crystal	symmetry	method	result
Zn$_3$PdRh$_2$	P4/mmm	GGA-PBEsol	elastic stiffness c33 254.6 GPa; elastic stiffness c44 107.3 GPa; Drude plasma energy ħω_p averaged over directions 5.596 eV; ab-plane unscreened plasma frequency 5.851 eV; free-carrier plasma energy in the c direction 5.049 eV; product of resistivity and electron mean free path, averaged over directions 11.12 10⁻¹⁶ Ω m²
AlPtCoTi	I-4m2	HSE	elastic stiffness c33 349.6 GPa; elastic stiffness c44 108.9 GPa; Poisson's ratio (Voigt–Reuss–Hill average) 0.281; isotropic aggregate V$_P$ 5.879 km s⁻¹; transverse acoustic velocity v$_T$ in polycrystalline form 3.245 km s⁻¹; Θ$_D$ (elastic) 452.5 K
Ga$_2$Sc$_2$La	I4/mmm	GGA-PBEsol	elastic stiffness c33 127.9 GPa; elastic stiffness c44 44.35 GPa; Poisson's ratio (Voigt–Reuss–Hill average) 0.269; isotropic aggregate V$_P$ 4.733 km s⁻¹; transverse acoustic velocity v$_T$ in polycrystalline form 2.659 km s⁻¹; Θ$_D$ (elastic) 308.3 K
In4GeP2S	I-42m	GGA-PBEsol	elastic stiffness c33 82.46 GPa; elastic stiffness c44 35.25 GPa; Poisson's ratio (Voigt–Reuss–Hill average) 0.302; isotropic aggregate V$_P$ 4.346 km s⁻¹; transverse acoustic velocity v$_T$ in polycrystalline form 2.314 km s⁻¹; Θ$_D$ (elastic) 258.6 K
CsAgPtF6	P312	GGA-PBEsol	elastic stiffness c33 21.77 GPa; elastic stiffness c44 9.23 GPa; Poisson's ratio (Voigt–Reuss–Hill average) 0.366; isotropic aggregate V$_P$ 2.528 km s⁻¹; transverse acoustic velocity v$_T$ in polycrystalline form 1.161 km s⁻¹; Θ$_D$ (elastic) 141.3 K
TiHfSe$_2$Te$_2$	P-3m1	BEEF-vdW	elastic stiffness c33 21.48 GPa; elastic stiffness c44 8.50 GPa; Poisson's ratio (Voigt–Reuss–Hill average) 0.187
TiSc$_2$GeC	P4/mmm	HSE	elastic stiffness c33 321.8 GPa; elastic stiffness c44 86.18 GPa; Poisson's ratio (Voigt–Reuss–Hill average) 0.206; isotropic aggregate V$_P$ 7.466 km s⁻¹; transverse acoustic velocity v$_T$ in polycrystalline form 4.545 km s⁻¹; Θ$_D$ (elastic) 591.4 K
Y2OsAgC	P4/mmm	HSE	elastic stiffness c33 477.1 GPa; elastic stiffness c44 42.15 GPa; Poisson's ratio (Voigt–Reuss–Hill average) 0.274; isotropic aggregate V$_P$ 5.035 km s⁻¹; transverse acoustic velocity v$_T$ in polycrystalline form 2.809 km s⁻¹; Θ$_D$ (elastic) 347.5 K